DFT results

At the LDA level, tetragonal MgAg₂GeSe₄(100) surface (I4̄) (slab thickness = 8.9 Å) shows a calculated bandgap of 1.02 eV. At the SevenNet-l3i5 (machine-learned potential) level, Cs2TeCl4Br2 (I4/mmm) shows a ΔH_f of -1.31 eV/atom. According to rev-vdW-DF2, monoclinic In₃GaTe₁₀ (Cm) (remark: doubtful) has a harmonic mean of the directional hole effective masses of 0.419 mₑ. At the r2SCAN level, the Si_As defect (next to 1 Al and 3 Ga) in trigonal GaAl₂As₃ (P3m1) (1 of 12 replaced) shows a unit-cell parameter a of 4.003 angstrom, a unit-cell parameter c of 9.868 angstrom, an average bond length at the dopant site (4 nearest neighbors) of 2.419 angstrom and a change in average atomic volume of -0.077 %. According to PBEsol+DMFT, the Ni_Cu defect in stannite Cu₂ZnGeS₄ (1 of 10 replaced) has a max. long-lived d moment (PM state) of 0.898 μB and a largest unscreened (instantaneous) d-shell local moment of 1.044 μB. At the r2SCAN+rVV10 level, cubic RhNiZn₂ (Fm3̄m) shows a N(E) within ~0.2 eV of E_F of 0.351 states/eV per atom and an average v_F of 5.507 10⁵ m/s. According to r2SCAN, Na5HCl2F2 (C2/m) has a calculated bandgap of 4.50 eV. According to HSE06, Ni substituting for Nb in AlB2-type NbB2 (P6/mmm) (1 in 8) (remark: doubtful: it includes the strain energy of another functional's geometry) has a substitutional energy of 2.41 eV. At the PET-OMat-S (machine-learned potential) level, orthorhombic AuAg₄Al(010) surface (Cmmm) (slab thickness = 12.5 Å) shows a surface formation energy of 0.90 J m-2. At the r2SCAN level, orthorhombic FePt₂Cu (Pmmm) shows a N(E) within ~0.4 eV of E_F of 0.495 states/eV per atom and a maximum spin magnetic moment on a single atom of 3.514 μB. At the r2SCAN+D3(BJ) level, a freestanding sheet of monoclinic ZrTeSe₄ (P2/m) (1 ML) shows a cleavage energy E_cl of 0.32 J m-2. According to BLYP, the Cd_Mg defect in hexagonal MgZnAl (P6̄2m) (16.7% Cd-doped) has a N(E) within ~0.4 eV of E_F of 0.349 states/eV per atom. According to BEEF-vdW, orthorhombic Cu₂Zn₃(100) surface (Fdd2) (slab thickness = 4.3 Å) has a work function of 4.67 eV. At the HISS level, Sb2STe2 (R-3m) shows a calculated widest gap in the density of states around E_F of 0.591 eV and a calculated HOMO-LUMO gap of 0.591 eV. At the PBEsol level, a (010) film of Cs2HOCl (about 9 Å thick (on the ordered crystal's own axes)) shows a conduction band minimum below the vacuum level of 1.31 eV. According to HSE06, the In_Cd defect (site 2 of 2) in monoclinic MgCd₂Hg₂Te₅ (Cm) (1 of 6 replaced) has a calculated widest gap in the density of states around E_F of 0.573 eV and a calculated HOMO-LUMO gap of 0.000 eV.